DFT results

* Cd2MgZn3S6 [No. 1]: hybrid DFT (HSE06) (remark: doubtful: it includes the strain energy of another functional's geometry) CdZn2S3–CdMg2S3 mixing energy (Cc endmembers as reference) 3.245 meV per atom